Calculated properties

An In atom (with a share of the trapped electrons; neighbours O at 2.10, 2.18 and 2.29 Å; nearest metal Ga at 2.64 Å; 1.36 Å from the defect) at an O vacancy (charge 0; the missing O was bonded to 1 In, 1 Ga and 1 Zn; nearest metals In at 1.4 Å, Ga at 1.6 Å, Zn at 2.3 Å, Zn at 2.8 Å and Zn at 3.0 Å) in amorphous-phase InGaZnO4 was studied in HSE06 on r²SCAN geometries (remark: such values missed their lab check, which had only other elements; a learned potential made the glass), where its ¹¹⁵In nuclear quadrupole coupling constant (C_Q) equals 336 MHz and its asymmetry parameter η of the electric field gradient tensor equals 0.83.